{"formula": "methylated amorphous SiO2 with 2.8 × 10¹⁴ Si-CH3/cm² and 1.4 × 10¹⁴ OH/cm² (SiOCH model)", "case": "reaction O-H* + Ti(NMe2)4 → O-Ti(NMe2)3* + HNMe2 (Ti(NMe2)4 = tetrakis(dimethylamido)titanium), surface cell area 1.45 nm², p = 10 Pa", "xc": "transition-state theory on HSE06-D3(BJ)//r2SCAN+rVV10", "remark": "r2SCAN+rVV10 missed its lab check on sticking probabilities; an upper limit; no saddle was found; one patch of a glass that a learned potential made; the slab may have a lower form", "log10 of net reaction events per site per second at 150 °C, disregarding competing reactions": 4.2, "log10 of net reaction events per site per second at 250 °C, disregarding competing reactions": 4.2, "log10 of net reaction events per site per second at 350 °C, disregarding competing reactions": 4.1, "log10 of net reaction events per site per second at 450 °C, disregarding competing reactions": 4.1}